DFT results

trigonal Ba6PNBi2 [P-3m1, trigonal] ((1,1) superlattice) was studied in rev-vdW-DF2, where its computed band-gap energy equals 0.42 eV.
trigonal EuCd2Sb2 [P-3m1, trigonal] was studied in RPBE, where its largest on-site spin moment equals 7.013 μB.
Sn2SiGeC4 [P3m1] (2 + 2 superlattice) was studied in DFT (PBE), where its effective mass of electrons equals 0.35 m_0.
rhombohedral GaAlAsP [R3m, rhombohedral] ((2,2) superlattice) was studied in DFT (PBE), where its volume per atom equals 22.2 Å^3/atom.
Within r2SCAN meta-GGA, a sheet of WSe2 (two layers, parallel, Se over a hollow) (remark: doubtful) is found to have an ionization energy of 5.19 eV.
Within PW91, MoSiC2 [P63mc] is found to have a formation enthalpy of 0.23 eV atom⁻¹.
monoclinic InGaSeS [Pm, monoclinic] ((3,3) superlattice) was studied in DFT (PBEsol), where its volume per atom equals 22.3 Å^3/atom.
SnGeS2 [Cm] was studied in TPSS, where its computed band-gap energy equals 0.21 eV.
Within HSE06 hybrid DFT, an ultrathin sheet of CdCl2 (bilayer, parallel stacking, Cl over Cl) is found to have an ionization energy of 8.94 eV.
trigonal ordered ZnTe0.5Se0.5 [P3m1, trigonal] was studied in rev-vdW-DF2, where its harmonic mean of the directional hole effective masses equals 0.189 m_0.
Within DFT-LDA, H2Cd2O2BrCl [P3m1] (3 + 3 superlattice) (remark: doubtful: it includes the strain energy of another functional's geometry) is found to have a formation enthalpy of -1.28 eV atom⁻¹.
Within PET-MAD-S 1.6+D3(BJ) (machine-learned potential), an ultrathin sheet of Sb2Se2Te (180°-twisted bilayer, Se-on-Sb stacking) is found to have an interlayer binding energy of the bilayer of 0.349 J/m^2.
Within PBE+D3(BJ), a sheet of BiInSeTe2 (two layers, turned 180°, Te over Se) is found to have an interlayer binding energy of the bilayer of 0.390 J/m^2.
Within PW91, hexagonal TaTiB4 [P6/mmm, hexagonal] ((1,1) superlattice) is found to have a DOS near EF (about ±0.4 eV) of 0.230 states/eV per atom.
Within DFT (PBE), tetragonal CuIr [P4/mmm, tetragonal] ((3,3) superlattice) is found to have a DOS near EF (about ±0.4 eV) of 0.658 states/eV per atom, an orientationally averaged unscreened plasma frequency of 6.142 eV, an unscreened plasma energy in the basal plane of 6.521 eV, an unscreened plasma frequency along c of 5.304 eV, a direction-averaged ρλ of 8.065 10⁻¹⁶ Ω m² and a basal-plane resistivity scaling figure of merit (ρ0λ) of 7.112 10⁻¹⁶ Ω m².
A sheet of InSe (two layers, turned 180°, Se over Se) was studied in HSE06 hybrid DFT, where its computed band-gap energy equals 1.96 eV.
tetragonal Al4P2AsSb [I-4, tetragonal] was studied in PET-OMat-S (machine-learned potential), where its K0 equals 69 GPa.
tetragonal TiSnSe4 [I-4, tetragonal] ((1,1) superlattice) was studied in PW91, where its volume per atom equals 31.7 Å^3/atom.
HfSnCl8 [P2] (1 + 1 superlattice) was studied in DFT-LDA (remark: doubtful), where its harmonic mean of the directional hole effective masses equals 2.246 m_0.
Within optB88-vdW, an ultrathin sheet of MoSTe (180°-twisted bilayer, S-on-Te stacking) is found to have an interlayer binding energy of the bilayer of 0.346 J/m^2.
Within PBE+D3(BJ), an ultrathin sheet of WS2 is found to have a formation enthalpy of -0.87 eV atom⁻¹.
A sheet of BiSbSeTe2 (two layers, parallel, Te over Se) was studied in HSE06 hybrid DFT (remark: doubtful), where its electron affinity χ equals 4.34 eV.
Within DFT-LDA, an ultrathin sheet of Al2PbGeI2 (bilayer, 0° twist, I atop Al) is found to have a DOS near EF (about ±0.2 eV) of 0.343 states/eV per atom.
Within PBE+D3(BJ), an ultrathin sheet of SiSSe is found to have a computed Eg (direct) of 1.418 eV.
Within PBE+D3(BJ), MoVS2TeSe [P3m1] (2 + 2 superlattice) is found to have a formation enthalpy of -0.73 eV atom⁻¹.
An ultrathin sheet of MnBi2Te4 (untwisted bilayer, Te over a subsurface Te site of the other layer) was studied in DFT-LDA, where its largest on-site spin moment equals 4.010 μB.
Within PBE0@PBE, orthorhombic MgZnHgTe3 [Imm2, orthorhombic] is found to have a computed band-gap energy of 2.12 eV.
Within HSEsol, a sheet of HfSe2 (two layers, turned 180°, Se over a hollow) is found to have a computed band-gap energy of 1.16 eV.
Within r2SCAN meta-GGA, orthorhombic CsRbCu2S4 [Amm2, orthorhombic] ((1,1) superlattice) is found to have a volume per atom of 33.8 Å^3/atom.
Within optB88-vdW, orthorhombic ordered Ba1.5Sr0.5Sb [Immm, orthorhombic] is found to have a K0 of 27 GPa.
monoclinic Ga4P2SbAs [Cm, monoclinic] ((1,1) superlattice) was studied in GFN1-xTB (tight binding), where its volume per atom equals 24.3 Å^3/atom.
trigonal YLuO3 [P3m1, trigonal] ((3,3) superlattice) was studied in MACE-MPA-0 (machine-learned potential), where its formation enthalpy equals -3.70 eV atom⁻¹.